First-principles data

| compound | symmetry | method | remark | result |
|---|---|---|---|---|
| Li2HfN2 | P-3m1, No. 164 | r²SCAN | - | lattice thermal conductivity along a at 300 K by the Boltzmann equation in r2SCAN 16.26 W/(m K); lattice thermal conductivity along b at 300 K by the Boltzmann equation in r2SCAN 16.26 W/(m K); lattice thermal conductivity along c at 300 K by the Boltzmann equation in r2SCAN 6.81 W/(m K); free path beyond which half of the heat is carried at 300 K by the Boltzmann equation in r2SCAN 34.9 nm; mean lattice thermal conductivity with one isotope of each element at 300 K by the Boltzmann equation in r2SCAN 13.29 W/(m K); share of the heat-carrying phonons' scattering that is by four-phonon collisions at 300 K by the Boltzmann equation in r2SCAN 6.3 % |
| Ti4InAlN2 | P-3m1, No. 164 | r²SCAN | without scattering by electrons; metallic, and in good metals electrons carry most of the heat; the lattice part leaves out scattering by electrons, so may be too high | lattice thermal conductivity along a at 300 K by the Boltzmann equation in r2SCAN 27.45 W/(m K); lattice thermal conductivity along b at 300 K by the Boltzmann equation in r2SCAN 27.45 W/(m K); lattice thermal conductivity along c at 300 K by the Boltzmann equation in r2SCAN 5.78 W/(m K); mean lattice thermal conductivity with one isotope of each element at 300 K by the Boltzmann equation in r2SCAN 21.36 W/(m K); lattice thermal conductivity in its best direction at 300 K by the Boltzmann equation in r2SCAN 27.45 W/(m K) |
| Hg2PbGeP4 | I-4, No. 82 | r²SCAN | without scattering by electrons; metallic, and in good metals electrons carry most of the heat; the lattice part leaves out scattering by electrons, so may be too high | lattice thermal conductivity along a at 300 K by the Boltzmann equation in r2SCAN 1.78 W/(m K); lattice thermal conductivity along b at 300 K by the Boltzmann equation in r2SCAN 1.78 W/(m K); lattice thermal conductivity along c at 300 K by the Boltzmann equation in r2SCAN 1.67 W/(m K); mean lattice thermal conductivity with one isotope of each element at 300 K by the Boltzmann equation in r2SCAN 1.77 W/(m K); lattice thermal conductivity in its best direction at 300 K by the Boltzmann equation in r2SCAN 1.78 W/(m K) |
| MgHgZn2S4 | I-42m, No. 121 | r²SCAN | - | lattice thermal conductivity along a at 300 K by the Boltzmann equation in r2SCAN 3.88 W/(m K); lattice thermal conductivity along b at 300 K by the Boltzmann equation in r2SCAN 3.88 W/(m K); lattice thermal conductivity along c at 300 K by the Boltzmann equation in r2SCAN 2.82 W/(m K); free path beyond which half of the heat is carried at 300 K by the Boltzmann equation in r2SCAN 73.6 nm; mean lattice thermal conductivity with one isotope of each element at 300 K by the Boltzmann equation in r2SCAN 3.61 W/(m K); share of the heat-carrying phonons' scattering that is by four-phonon collisions at 300 K by the Boltzmann equation in r2SCAN 25.7 % |